[DFT (LDA)] polar Pca2₁ phase of HfO2 with 6.25 cat.% La and 6.25 cat.% Nb, stress-free, one quasi-random Hf28La2Nb2O64 cell, uniform polarization reversal with oxygen crossing the cation planes, through Pbcm (remark: the same calculation in r2SCAN+rVV10 missed its lab check; real films switch at far lower fields): intrinsic coercive field from the maximum slope of the switching path, forward = 18.3 MV/cm, ideal coercive field from the steepest point of the switching energy profile, backward = 17.3 MV/cm
[optB88-vdW//rev-vdW-DF2] reaction Co(acac)3(g) + Al(CH3)3(g) → CoAl(s) + 4 CH3CCH(g) + 6 CO(g) + 7 H2(g), acac: acetylacetonate (remark: this method missed its lab check, putting depositions too far uphill): ΔEel for the reaction = 16.51 eV, reaction free energy at 200 °C with each gas at 1 bar = 4.06 eV, reaction free energy at 300 °C with each gas at 1 bar = 1.90 eV, reaction free energy at 400 °C with each gas at 1 bar = -0.26 eV